[SCAN] Al₂CS (P-4m2, tetragonal), under 6 GPa pressure: volume per atom = 14.5 Å³ per atom
[r2SCAN] Mg3STe2 (P-3m1), -1% biaxial strain in the (10-10) plane: volume per atom = 23.0 Å³ per atom
[r2SCAN] Al₃As₃Ga₂Sb₂ (Cm, monoclinic): volume per atom = 25.2 Å³ per atom
[OFR2] AlAu (P2₁3, cubic): volume per atom = 16.4 Å³ per atom